With DFT-r2SCAN, we obtain for orthorhombic LaCaGe<sub>2</sub> [Amm2, No. 38] a K<sub>0</sub> of 60 GPa.
With r2SCAN+U, we obtain for triclinic Ni<sub>8</sub>SrBa<sub>7</sub>F<sub>32</sub> [P1, No. 1] a K<sub>0</sub> of 65 GPa.
Calculations on rhombohedral InSbTe<sub>3</sub> [R3m, No. 160] with r2SCAN+rVV10 yield a K<sub>0</sub> of 30 GPa.
With DFT-r2SCAN, we obtain for tetragonal Pd<sub>3</sub>IrLa<sub>2</sub>Ge<sub>4</sub> [P4mm, No. 99] a K<sub>0</sub> of 127 GPa.